First-principles data

Calculations on an O atom (neighbours Ga at 1.84 Å (which has 4 O), Ga at 1.89 Å (3 O), Ga at 2.13 Å (4 O); 2.36 Å from the defect) at an O vacancy holding one H (charge 0; as H on metal; the missing O was bonded to 3 Ga; nearest metals Ga at 1.6 Å, Ga at 1.9 Å, Ga at 2.3 Å, Ga at 3.4 Å and Ga at 3.6 Å) in amorphous ternary oxide containing indium and gallium in a mole ratio of 1 to 5 with HSE06 on r2SCAN geometries (remark: not checked against measurements; a learned potential made the glass; this form is never the stable one in HSE06) yield a ¹⁷O isotropic hyperfine coupling constant of -44.1 MHz, a principal ¹⁷O HFCC (smallest in magnitude) of -32.1 MHz, an intermediate-magnitude principal component of the oxygen-17 hyperfine interaction of -33.0 MHz and a principal ¹⁷O hyperfine coupling constant of largest magnitude of -67.3 MHz.
Calculations on N incorporated on the O sublattice next to the O vacancy in wurtzite ZnO (lowest-energy state along the hop path) with DFT-r2SCAN (remark: a rival form or path lies close; not checked against measurements) yield a relaxation volume ΔV_rel of the +1 charge state, Fermi energy at the valence band edge of 12.0 Å³ and a V_rel (q = +1, E_F = CBM) of 13.7 Å³.
With DFT-HSE06, we obtain for As incorporated on the Hf sublattice in ZrHfO4 in P21, monoclinic (atomically ordered alloy) a nearest-neighbor As-O distance (charge state +1) of 1.78 angstrom, an As dopant offset from the lattice site at q = +1 of 0.29 angstrom, a nearest-neighbor As-O distance (charge state -1) of 1.82 angstrom and an As dopant offset from the lattice site at q = -1 of 0.39 angstrom.
Calculations on the reaction Al(N(CH3)2)(CH3)* → Al(N(CH3)2)* + CH3* on Mo(110) with rev-vdW-DF2 (remark: this method puts whole depositions too far uphill) yield a ΔE of reaction with adsorbates at infinite separation of -0.20 eV.
Calculations on an extra K atom in borophosphosilicate glass with three B and two P to 14 Si (charge +1, mean over cells) with DFT-r2SCAN (remark: not checked against measurements; the glass is a bond-switching model) yield a migration barrier over 10 Å from the lowest-energy site of 1.99 eV.
With DFT-PBEsol, we obtain for an Hf self-adatom on Hf(0001) (remark: the same calculation in r2SCAN+rVV10 missed its lab check on barriers) an adatom migration barrier for hopping in the most favorable direction of 0.056 eV.
Calculations on an O vacancy holding two H in amorphous In-Ga-Zn oxide (In:Ga:Zn = 5:1:6) with HISS (remark: a learned potential made the glass; not checked against measurements; some of its traps are shallow in r2SCAN, and may ionise in a larger cell) yield a standard deviation among sites of the thermodynamic charge transition level (+2/0) of 0.27 eV and a spread (1σ) of the +2/0 defect transition level over sites, once any downhill hop has occurred in each charge state of 0.31 eV.
Calculations on a Sn atom (bonded to 4 I) of gaseous tin tetraiodide (SnI4) (isolated-molecule calculation) with RPBE ΔSCF on r2SCAN+rVV10 geometries (remark: its calibration, in a metal, may not carry over) yield a binding energy E_b of the tin 3d5/2 level with respect to the vacuum level on a scale anchored to one measured peak of 493.54 eV.
With scalar-relativistic PBE0, we obtain for an isolated pair of neutral F and Mn atoms (lowest electronic state found, relative to the separate atoms) (remark: not checked against measurements) a pair interaction energy at an interatomic distance of 1.5 Å of -2.756 eV.
Calculations on the gas-phase reaction Mo(CO)5(NMe3) → Mo(CO)5 + NMe3 with a collision-limit estimate on ωB97M(2)//PBE0-D3(BJ) (remark: not checked against measurements) yield an upper limit of log10 k∞ (k∞ in s⁻¹) at 200 °C of 2.6, an upper limit of log10 k∞ (k∞ in s⁻¹) at 300 °C of 5.3 and an upper limit of log10 k∞ (k∞ in s⁻¹) at 400 °C of 7.2.
Calculations on [Hg(NH2OH)(H2O)5]2+ in water (distorted octahedral, singlet, ligand bound by 1 amine N, protonated at O on N; ligand, in any protonation state: hydroxylamine) with ωB97M-V/SMD//B3LYP-D4 with no outer waters yield a HOMO eigenvalue of -10.716 eV, a LUMO energy (may be a diffuse state) of -0.246 eV, a ΔG_solv (implicit solvent) of -893.9 kJ mol⁻¹ and a dipole moment about the center of mass of 5.51 D.
Calculations on a lone Ru adatom on an Ni-doped Ru(0001) surface (1/4 of top-layer sites substituted) with DFT-PBEsol (remark: the same calculation in r2SCAN+rVV10 missed its lab check on metal adatoms; the added element's arrangement is assumed) yield an energy change on adsorbing an isolated atom on the surface (negative if bound) of -6.424 eV.
Calculations on hexagonal wurtzite ZnO with 2.08% anion-site S doping (relaxed lattice, Zn48O47S simulation cell) with r2SCAN+rVV10 (remark: not checked against measurements) yield a k_t² of 8.3 %.
Calculations on tetrakis(dimethylamido)titanium adsorbed on a full inhibitor layer of bis(dimethylamino)dimethylsilane (bound by SiMe2(NMe2)2 + H* → SiC4H12N* + C2H7N; 2.1 per nm²) on amorphous SiO2 with 4.1 OH/nm² (cell footprint 1.45 nm²) with optB88-vdW//r2SCAN+rVV10 (remark: not checked against measurements; one patch of a glass that a learned potential made; the slab has a lower form) yield an E_ads of the molecule (negative = bound) of -0.97 eV.
Calculations on RuO4 adsorbed on a full inhibitor layer of ethanethiol (bound by EtSH → C2H5S* + ½ H2; 5.0 per nm²), less one molecule per cell, on clean TiN(100) (cell footprint 1.78 nm²) with r2SCAN+rVV10 yield a d_min(O_molecule–Ti_surface) of 1.72 angstrom, a vertical position of the precursor's Ru atom relative to the topmost non-hydrogen atom of the unperturbed layer, positive above of -1.9 angstrom and a net charge of the adsorbed molecule by Bader charge analysis of -1.75 e.
Calculations on the reaction CH2C(C)CH* → CH2CC* + CH* on Al-terminated RuAl(100) precovered with 1.9 tmm per nm² (1.07 nm² cell, tmm: trimethylenemethane) with RPBE//rev-vdW-DF2 (remark: not checked against measurements) yield a ΔE of reaction with adsorbates at infinite separation of 0.23 eV.